DFT results

LDA run on AlB3P4 (space group R3m), neutral Vac_B center (site 1 of 3), periodic cell with 32 atoms finished: computed gap between filled and empty levels = 0.000 eV
HSE06 run on Bi2Si3O9 (space group P63/m), Ru_Bi center, 1/4 substitution finished: computed gap between filled and empty levels = 2.401 eV, net spin moment of the cell = 1 μB, largest spin moment on one atom = 0.863 μB